Simulation summary

The (100) surface of marcasite-type copper diselenide (12.7 Å film) was studied in PBE+D3(BJ) (remark: doubtful: it includes the strain energy of another functional's geometry), where its surface energy σ equals 0.73 J/m^2.

Within LDA, HfZr3O8 [Amm2] is found to have a calculated largest eigenvalue gap in the neighborhood of the Fermi level of 4.060 eV and a calculated energy gap between occupied and unoccupied states of 4.060 eV.

HfSiO4 [Cmmm] was studied in PBE0@PBE, where its calculated largest eigenvalue gap in the neighborhood of the Fermi level equals 4.359 eV and its calculated energy gap between occupied and unoccupied states equals 4.359 eV. In experiments on HfSiO4 (amorphous), the band gap is 6.0 eV.

Within PBE0@PBE, the (11-20) surface of wurtzite tin carbide (5.3 Å film, hydrogen-capped) is found to have a calculated band gap Eg of 4.60 eV.

Within PBEsol, BaPSe3 [P21/c, #14] (remark: doubtful: it includes the strain energy of another functional's geometry) is found to have a formation energy from the elements of -1.01 eV atom⁻¹.

The (111) surface of cubic cadmium(II) fluoride (15.8 Å film) was studied in RPBE, where its ionisation energy equals 8.09 eV. When CdF2 (Fm-3m) is measured, the ionisation energy is 11.7 eV (photoemission threshold, Ar-sputtered and annealed surface, UPS).

A Mo-on-Ti substitution (Mo_{Ti}) (site 2 of 2) in Ti2HfCN2 [Imm2, #44] (1 in 10) was studied in PBEsol, where its lattice parameter a equals 3.085 Å, its lattice parameter b equals 4.332 Å, its c equals 9.264 Å, its mean dopant–neighbour distance over the 6 closest atoms equals 2.206 Å and its ΔV_atom/V_atom equals 0.202 %.

Within PBEsol, the (110) surface of ordered W0.5Mo0.5Si2 [Cmme, #67] (3.9 Å film) is found to have a mean distance to the closest neighbouring atom of 2.400 Å, a height difference between the highest and lowest nuclei in the film of 3.879 Å and a minimum interatomic distance of 2.342 Å.

Within PBEsol+D3(BJ), a Br-on-Cl substitution (Br_{Cl}) (site 2 of 2) in CsRbO6Cl2 [R3m, #160] (1 in 6) (remark: doubtful: it relaxed to a cell whose proportions differ from the given one's by over 8%) is found to have a calculated largest eigenvalue gap in the neighborhood of the Fermi level of 4.060 eV and a calculated energy gap between occupied and unoccupied states of 4.060 eV.

The (100) surface of SrCu2Ge2 [I4/mmm, #139] (4.2 Å film) was studied in SevenNet-l3i5 (machine-learned potential), where its surface energy σ equals 0.74 J/m^2.

Within r2SCAN, Si5Ge3 [P-43m] is found to have a lattice parameter a of 5.516 Å.

Within PET-OMAD-S (machine-learned potential), the (110) surface of TiCu2Al [P4mm, #99] (6.2 Å film) is found to have a surface energy σ of 1.70 J/m^2.

Within PBEsol, the (001) surface of B20 AlPt [P213, #198] (7.3 Å film) is found to have a mean distance to the closest neighbouring atom of 2.525 Å, a height difference between the highest and lowest nuclei in the film of 5.561 Å and a minimum interatomic distance of 2.490 Å.

O substituting for C in Ti3C2Si [P63/mmc] (1 in 16) was studied in PBEsol, where its substitutional energy equals -3.61 eV.

Within HSE06@PBE, Al2GeSiO7 [Cm] is found to have a calculated direct band gap of 5.572 eV.

Within revPBE, La6YLuO12 [R-3, #148] (remark: doubtful: it includes the strain energy of another functional's geometry) is found to have a formation energy from the elements of -3.34 eV atom⁻¹.

PtNiSiGe [P21, #4] was studied in LDA, where its formation energy from the elements equals -0.54 eV atom⁻¹.

An isolated sheet of bulk Janus 3R-MoSSe (3 layers) was studied in optB86b-vdW (remark: doubtful), where its me* equals 0.55 m_0.

Within PET-OMAD-S (machine-learned potential), AgCu [R-3m] (remark: without LO-TO splitting) is found to have a highest Γ-point phonon frequency of 221 cm-1.

TiW6 [Fmmm, #69] was studied in PBEsol, where its density of states within about 0.4 eV of the Fermi energy equals 0.604 states/eV per atom.

Within HSE06@PBE, the (010) surface of Si2As2O [Cmc21, #36] (12.6 Å film) is found to have an electron affinity (EA) of 4.18 eV.

A Te-on-As substitution (Te_{As}) (next to 4 Al) in GaAl5N3As3 [P3m1, #156] (1 in 12) was studied in PBE, where its density of states within about 0.4 eV of the Fermi energy equals 0.095 states/eV per atom.

HgZn4Se4Te [Imm2] was studied in Stillinger-Weber (force field), where its incompressibility equals 67 GPa.

The (110) surface of chalcopyrite copper gallium selenide [I-42d, #122] (10.0 Å film) was studied in PBE, where its mean distance to the closest neighbouring atom equals 2.406 Å, its height difference between the highest and lowest nuclei in the film equals 8.800 Å and its minimum interatomic distance equals 2.344 Å.

The (101) surface of θ-Al2Cu (3.8 Å film) was studied in PBEsol, where its E_vac − EF equals 4.54 eV.

The (110) surface of B2 CoTi (12.7 Å film) was studied in PBE, where its E_vac − EF equals 4.12 eV.

Within rev-vdW-DF2, an isolated sheet of Ge3SSeTe is found to have a lattice parameter a of 3.851 Å and a vertical distance between the top and bottom atoms of 8.970 Å.

A neutral missing N atom (V_{N}) in molybdenum mononitride [P63/mmc, #194] (32-atom cell, N-rich) was studied in LAK (remark: doubtful: it includes the strain energy of another functional's geometry), where its formation energy equals 1.37 eV.

The (010) surface of brookite titania (13.8 Å film) was studied in AM05, where its electron affinity (EA) equals 5.37 eV. In experiments on TiO2 (phase not stated), the electron affinity is 4 eV.

A neutral Hf-on-Al antisite (site 2 of 4) in Al4HfZrC5 [R3m] (33-atom cell, from the pure elements) was studied in PBEsol, where its formation energy equals -0.46 eV.

Within RPBE, a neutral missing Si atom (V_{Si}) (site 6 of 8) in Ge3Si4 [Cm, #8] (42-atom cell, Si-rich) (remark: doubtful: it includes the strain energy of another functional's geometry) is found to have a formation energy of 2.14 eV.

Within r2SCAN+D3(BJ), Cd2AsI [P3m1, #156] (remark: doubtful: it includes the strain energy of another functional's geometry) is found to have a formation energy from the elements of -0.39 eV atom⁻¹.